Crystal; Space group; Case; Method; Result
orthorhombic Al1 Ga1 In1 N3; Imm2; neutral In vacancy defect (VIn), 30-atom cell; DFT-PBEsol; "average outward breathing displacement of the defect's nearest neighbours 0.086 Å; maximum change in position of a host atom 0.116 Å"
monoclinic Ga2 Lu1 O6 Sc1; Cm; -; WC; electron effective mass 0.34 m_e
SrCaPCl; P4/mmm; -; DFT-r2SCAN; V/N 27.2 A^3/atom
monoclinic N2 O1 Si1 Ti1; Cc; -; DFT-PBEsol; highest Γ-point phonon frequency of the simulation cell 949.2 1/cm
rutile-type silicon dioxide; -; neutral F interstitial (F_i), under +1.2% of biaxial strain in the (001) plane, 24-atom cell; DFT-PBE; "net spin magnetisation per cell 1 Bohr magnetons; highest spin moment of any atom 0.479 Bohr magnetons"
ZrSnSe2S2; P2/m; sheet, 1 layer; PBE+D3(BJ); cleavage energy 0.36 J m-2
GaP; I-4m2; Zn substituting for Ga, under +2.4% of biaxial strain in the (001) plane, 1 in 16; PET-OMat-S (machine-learned potential); substitution energy E_sub 0.56 eV
monoclinic Pt1 S4 Sn1; C2/m; free-standing 2D crystal, 1 layer; HSE06@PBE; E_vac − E_CBM 4.37 eV
rhombohedral O8 Sn1 Zr3; R-3; -; r2SCAN+rVV10; "Voigt–Reuss–Hill shear modulus 103.2 GPa; Hill Young's modulus E_H 271.5 GPa; Poisson's ratio ν_H in the Hill approximation 0.315; polycrystalline longitudinal elastic wave velocity v_l 7.820 km s⁻¹; v_t (polycrystal) 4.064 km s⁻¹; Θ_D (elastic) 599.6 K"
PtAg3Cu4; R3m; (11-20) surface, 6.8 Å film; DFT-r2SCAN; work function Φ 4.37 eV
LiAg2Cd; Fm-3m; (110) surface, 6.9 Å film; r2SCAN+D4; work function Φ 3.96 eV
tetragonal Ag1 Cu1 In4; I422; Ge incorporated on the In sublattice (GeIn), 25% Ge; DFT-PBEsol; "lattice constant a 6.609 Å; lattice parameter c 5.368 Å; average bond length at the dopant site (15 nearest neighbors) 3.218 Å; volumetric strain based on volume per atom -4.397 %"